r2SCAN run on PtHgAsO6 in No. 163 finished: magnitude of the Pt spin magnetic moment with spin-orbit coupling = 0.19 μ_B, total spin moment M_spin with spin–orbit coupling (SOC) = 0.73 μB per formula unit
r²SCAN+U run on Ta2Mn2Mg2O9 in No. 165 finished: magnitude of the Mn spin magnetic moment with spin-orbit coupling = 4.20 μ_B